First-principles data

| compound | space group | system | functional | remark | result |
|---|---|---|---|---|---|
| IrV9 (100) | C2/m, No. 12 | thickness t = 6.0 Å | DFT-PBEsol | - | electron work function 4.0 eV |
| AlGa3P2Sb2 | Pmm2, No. 25 | - | DFT-HSE06 | - | formation energy from the elements -0.3 eV atom⁻¹ |
| In8Ag | I4/mmm, No. 139 | - | r2SCAN-L | - | N(E) within ~0.2 eV of EF 0.450 states/eV per atom |
| AlRh2Nb | P4/mmm, No. 123 | - | PET-OMat-S (machine-learned potential) | - | lowest zone-center optical phonon frequency (negative if imaginary) 126.8 cm^-1 |
| B1 cerium antimonide (001) | - | thickness t = 12.5 Å | optPBE-vdW | doubtful: it includes the strain energy of another functional's geometry | surface energy γ 0.7 J m⁻² |
| Zn2Cd6S2AsSe5 | P3m1, No. 156 | distant pair | DFT-r2SCAN | - | unit-cell edge length a 8.300 Å; c lattice constant 14.10 Å; minimum As–As separation 6.012 Å |
| MgSc2Pd4Sn | R-3m | (11-20) surface, 11.4 Å film | DFT-r2SCAN | - | electron work function 4.0 eV |
| HfCu2SSe2 (001) | C2/m, No. 12 | thickness t = 13.3 Å | r2SCAN+D3(BJ) | - | ionisation energy 4.6 eV |